Within DFT (r2SCAN), La2Ru3 (Cmce) is found to have an average volume per atom of 22 Å^3/atom. monoclinic Ba$_3$Ca$_3$Sr$_8$ (C2/m) was studied in DFT (r2SCAN), where its average volume per atom equals 56 Å^3/atom. ScMgIn (P63/mmc) was studied in DFT (r2SCAN), where its average volume per atom equals 22 Å^3/atom. orthorhombic InOSc$_3$ (Pmmm) was studied in DFT (r2SCAN), where its average volume per atom equals 18 Å^3/atom.